DFT results

With r2SCAN+rVV10, we obtain for butanal adsorbed on TiN(111), with a full layer of O in the places of the next N (molecularly adsorbed at 1.08 per nm²) (remark: an idealized termination; a bond of the surface opens) a deformation energy of the surface of 1.49 eV, a deformation energy of the adsorbate of 0.18 eV, an interaction energy of the deformed adsorbate and surface of -2.46 eV and a nonlocal dispersion term of the adsorption energy of -0.25 eV.
With r2SCAN+rVV10, we obtain for Mo(NMe2)4 adsorbed on amorphous Si2N2O with 1.7 NH2, 3.4 OH and 3.4 NH per nm² (molecularly adsorbed at 0.85 per nm²) (remark: one small patch, and a learned potential made the glass; the surface is metastable, as it has a lower form) a deformation energy of the surface of 0.17 eV, a deformation energy of the adsorbate of 0.09 eV, an interaction energy of the deformed adsorbate and surface of -1.09 eV and a nonlocal dispersion term of the adsorption energy of -0.62 eV.